First-principles data

amorphous Hf55Al25Si20 oxide; r²SCAN (remark: a learned potential made the glass); static k value: 13.2
melt-quenched amorphous Ge12As30Te26S32; r2SCAN+rVV10 (remark: a learned potential made the glass); mass density (ρ): 4.243 g/cm3; modulus of elasticity: 20.5 GPa; average coordination number: 2.55; average bond distance: 2.441 Å; energy of formation ΔEf: -0.0437 eV/atom
melt-quenched amorphous (SiO2)0.701(GeO2)0.268(P2O5)0.031; r2SCAN+rVV10 (remark: a learned potential made the glass); mass density (ρ): 2.657 g/cm3; modulus of elasticity: 59.7 GPa; average coordination number of the cations: 4.04; average bond distance: 1.650 Å; energy of formation ΔEf: -2.59 eV/atom
melt-quenched amorphous (ZnO)0.56(SnO2)0.44; r2SCAN+rVV10 (remark: a learned potential made the glass); mass density (ρ): 6.145 g/cm3; modulus of elasticity: 110 GPa; average coordination number of the cations: 4.98; average bond distance: 2.031 Å; energy of formation ΔEf: -1.67 eV/atom
melt-quenched amorphous Ge26Te10Se64; r2SCAN+rVV10 (remark: a learned potential made the glass); mass density (ρ): 4.266 g/cm3; modulus of elasticity: 13.0 GPa; average coordination number: 2.52; average bond distance: 2.408 Å; energy of formation ΔEf: -0.146 eV/atom
amorphous Ge50Se24Te17S9; r2SCAN+rVV10 (remark: a learned potential made the glass); mass density (ρ): 4.883 g/cm3; modulus of elasticity: 31.9 GPa; average coordination number: 3.01; average bond distance: 2.528 Å; energy of formation ΔEf: -0.0616 eV/atom
amorphous Ge37Sn13Te29Se21; r2SCAN with HSE06's shift (remark: a learned potential made the glass; this method failed a lab check: Tauc gap, between like materials); calculated Tauc optical gap: 0.511 eV
melt-quenched amorphous Si0.78Y0.22O1.698N0.128; r²SCAN (remark: a learned potential made the glass); per-atom formation energy: -2.923 eV/atom
melt-quenched amorphous (In2O3)0.387(Al2O3)0.226(MgO)0.194(SnO2)0.194; r2SCAN with HSE06's shift (remark: a learned potential made the glass); n at 633 nm: 1.934
amorphous Ge80Pb20 oxide; r²SCAN (remark: a learned potential made the glass); static k value: 9.12
amorphous Pd36Zr29Ti20Mg15; r²SCAN (remark: a learned potential made the glass); mass density (ρ): 7.060 g/cm3; average coordination number: 12.3; average bond distance: 2.966 Å; energy of formation ΔEf: -0.380 eV/atom
melt-quenched amorphous Si64C8N5H23 (at.%, 2.295 g/cc); r2SCAN+rVV10 (remark: a learned potential made the glass); modulus of elasticity: 109 GPa; average coordination number: 3.94; average bond distance: 2.226 Å; energy of formation ΔEf: 0.101 eV/atom; pressure: 2.9 GPa
amorphous In80W20 oxide; r2SCAN with HSE06's shift (remark: a learned potential made the glass); calculated Tauc optical gap: 3.09 eV; n at 633 nm: 2.082
melt-quenched amorphous Ge30As29Se41; r2SCAN+rVV10 (remark: a learned potential made the glass); mass density (ρ): 4.583 g/cm3; modulus of elasticity: 26.5 GPa; average coordination number: 2.88; average bond distance: 2.434 Å; energy of formation ΔEf: -0.0829 eV/atom
melt-quenched amorphous Ge44As8Te24Se24; r2SCAN with HSE06's shift (remark: a learned potential made the glass); n at 1550 nm: 4.053
amorphous Hf89Y11 oxide; r2SCAN+rVV10 (remark: a learned potential made the glass); mass density (ρ): 9.196 g/cm3; modulus of elasticity: 151 GPa; average coordination number of the cations: 6.58; average bond distance: 2.140 Å; energy of formation ΔEf: -3.75 eV/atom
melt-quenched amorphous Ga6As15S79; a learned potential; mass density (ρ): 2.512 g/cm3; atomic number density: 37.13 atoms/nm³; average coordination number: 2.283
melt-quenched amorphous In20Ge8Te72; r²SCAN (remark: a learned potential made the glass); static k value: 24.0
melt-quenched amorphous Ge19As27Te40Se14; r2SCAN+rVV10 (remark: a learned potential made the glass); mass density (ρ): 5.018 g/cm3; modulus of elasticity: 20.7 GPa; average coordination number: 2.70; average bond distance: 2.572 Å; energy of formation ΔEf: 0.0331 eV/atom
melt-quenched amorphous Si91N9 (at.%, 2.375 g/cc); r2SCAN+rVV10 (remark: a learned potential made the glass); modulus of elasticity: 125 GPa; average coordination number: 3.88; average bond distance: 2.280 Å; energy of formation ΔEf: 0.115 eV/atom; pressure: -0.61 GPa
amorphous Al70Mg24Hf6 oxide; r²SCAN (remark: a learned potential made the glass); static k value: 9.74
melt-quenched amorphous (HfO2)0.55(ZrO2)0.38(PbO)0.07; r²SCAN (remark: a learned potential made the glass); static k value: 20.8
a-Fe79W7B14; r²SCAN (remark: a learned potential made the glass); mass density (ρ): 8.613 g/cm3; average coordination number: 12.3; average bond distance: 2.528 Å; energy of formation ΔEf: 0.104 eV/atom
melt-quenched amorphous Si17As39Sb11Se33; r2SCAN with HSE06's shift (remark: a learned potential made the glass; this method failed a lab check: Tauc gap, between like materials); calculated Tauc optical gap: 1.21 eV